First-principles data

DFT-LDA gives VMoS₂Se₂ (P-6m2) (3 GPa) a volume of 17 Å3/atom.